Q: What does PBEsol ΔSCF on r2SCAN+rVV10 geometries give for an O atom (bonded to C and Ru; O-C 1.27 Å, O-Ru 2.05 Å) of intact adsorbed Ru(acac)3 on bare Ru(0001) (coverage 0.63 per nm²) (remark: not checked against measurements; partly dissociated, with a bond stretched by over 18%; a charge-transfer final state, so the main line may lie higher)?
A: The O 1s BE shift from O with 2 bonded H neighbors in H₂O vapor (WF of the adsorbate-free surface added) is -3.25 eV.

Task: estimate the DFT (PBEsol) result for a superlattice of alternating (001) layers of anatase TiO₂ and SnO₂ (5/1 cation-layer stacking, stress-free) (remark: not checked against measurements).
Answer: energy relative to 0.833 anatase TiO2 + 0.167 rutile SnO2 79.4 meV per formula unit

Task: estimate the harmonic transition-state theory on rev-vdW-DF2 result for the elementary step Al(CH₃CH(CH₂)CH₃)(Cp)* → Al(CH₃CH(CH₂)CH₃)* + (Cp)* on the mixed Al/Ir termination of IrAl(110) (remark: this method missed its lab check on barriers; an adsorbate's ring lies on the surface, and has nearly left its metal; the saddle is mainly another motion than the bond's breaking).
Answer: log10 of the forward rate constant in s⁻¹ at 200 °C 5.5, log10 of the forward rate constant in s⁻¹ at 300 °C 7.0 and log10 of the forward rate constant in s⁻¹ at 400 °C 8.0

Task: estimate the PBE0-D3(BJ)/SMD//B3LYP-D4 result for aqueous silicon–hydrogen bond oxidation in the SiH(GeH₃)(OH)–H cluster model of SiGe with H₂O₂ as the oxidant (3 additional explicit waters, etchant concentration 1 mol L⁻¹, via a stepwise oxidation mechanism, not the lowest route located) (remark: this method missed its lab check).
Answer: Gibbs energy of activation at 25 °C taken as the largest increase from the reactants or any preceding minimum 109.0 kJ/mol

Task: estimate the HSE06 hybrid DFT result for the (Li_Ga–Zn_Ga) defect complex in GaN (net magnetization 1 μB (q = 0), 2 μB (q = -1), metastable geometry for q = -1).
Answer: (0/-1) defect level above the top of the valence band 2.83 eV and (0/-1) defect level below the bottom of the conduction band 0.39 eV

Q: What does rev-vdW-DF2 give for the reaction CF3C(O)CHC(CF)O* → CF2C(O)CHC(CF)O* + F* on Al/Cu-terminated θ-CuAl2(101) (remark: this method missed its lab check)?
A: The transition-state energy relative to the adsorbed reactant is 0.61 eV.

Task: estimate the HSE06 on r2SCAN geometries result for a Zn atom (neighbours O at 1.88, 1.93 and 2.10 Å; H at 1.80 Å; nearest metal In at 2.75 Å; 1.8 Å from the defect) at an O vacancy holding one H (charge 0; as H on metal; the missing O was bonded to 3 In and 1 Zn; nearest metals Zn at 1.9 Å, In at 2.0 Å, In at 2.3 Å, In at 2.6 Å and Zn at 3.7 Å) in a-InGaZnO (In:Ga:Zn = 1:1:2) (remark: not checked against measurements; a learned potential made the glass; it may ionize in a larger cell; the isotropic part lacks core polarization; this form is never the stable one in HSE06).
Answer: isotropic HFCC of ⁶⁷Zn 43.7 MHz, principal ⁶⁷Zn hyperfine coupling constant of smallest magnitude 38.8 MHz, intermediate-magnitude ⁶⁷Zn A-tensor principal component 42.9 MHz and principal value of A(⁶⁷Zn) with the largest magnitude 49.5 MHz

Q: What does HSE06 on r2SCAN+rVV10 geometries give for N_S-doped HfS₂ (P-3m1) at 2.08% site fraction, 6.2×10²⁰ N/cm³ (bulk layered material, ordered neutral dopants, lattice constants fixed at pristine r2SCAN+rVV10 values, SOC neglected) (remark: this method missed its lab check)?
A: The calculated E_g(charged) − E_g(neutral) for the undoped host with as many holes in jellium is -0.005 eV, the optical effective mass m*_opt of the dopant-free host with as many holes and a uniform neutralizing background is 0.797 m0 and the unscreened plasma frequency ħω_p (undoped host, same hole density, compensating jellium) is 1.04 eV.

Task: estimate the HSE06 ΔSCF on r2SCAN+rVV10 geometries result for an O atom (in C8H21HfO4; bonded to C and Hf; one of 3 alike) of reacted Hf(OEt)4 (turned into C8H21HfO4 (with H from the slab, on O)) on α-cristobalite SiO2(101) with 4.9 single silanols per nm² (coverage 0.61 per nm²) (remark: not checked against measurements; other products may be lower).
Answer: core-level O 1s binding-energy shift (relative to O bonded to C and Hf in gaseous Hf(OEt)4, a mean over 4 such atoms) -0.47 eV

Task: estimate the r2SCAN meta-GGA result for an SnS-type monolayer of Sn2SeTe (Sn and Se above, Sn and Te below) (relaxed from a polar start) (remark: not checked against measurements).
Answer: Z_eff per metal atom over its polar displacement 5.0 e

Q: What does r2SCAN meta-GGA give for an O atom (neighbours Ga at 1.88 Å (which has 5 O), In at 2.16 Å (5 O), In at 2.20 Å (5 O), Ga at 2.20 Å (5 O); 1.39 Å from the defect) at an O vacancy (charge 0; the missing O was bonded to 2 In and 2 Ga; nearest metals In at 1.8 Å, Ga at 2.1 Å, Ga at 2.1 Å, In at 2.6 Å and Ga at 3.3 Å) in amorphous In-Ga oxide (In:Ga = 1:2) (remark: such values missed their lab check; a learned potential made the glass; the sign means little, as η is near 1)?
A: The nuclear quadrupole coupling constant C_Q of ¹⁷O is -1.71 MHz and the EFG asymmetry parameter η is 0.94.

Q: What does r2SCAN on r2SCAN+rVV10 geometries give for a surface Hf atom (bonded to 4 O and 2 F, and to F of the adsorbate; 1.1 Å below the adsorbate-free surface's top heavy atom) beside intact adsorbed CF4 on fluorinated monoclinic HfO₂(001) surface with 7.6 bridging F atoms per nm² (adsorbate coverage of 0.95 per nm²) (remark: one of several forms of this termination; the surface is metastable, as it has a lower form)?
A: The ground-state partial charge on Hf from Bader analysis is 2.65 e and the Hf Bader charge (core-hole state, incl. hole charge) is 2.83 e.